Calculated properties

Q: What does optB88-vdW give for orthorhombic Cd2Mg5ZnTe8 (Amm2) (remark: doubtful: it includes the strain energy of another functional's geometry)?
A: The enthalpy of mixing ΔH_mix from the Pmm2 end members CdZn3Te4 and CdMg3Te4 is 3.816 meV per atom.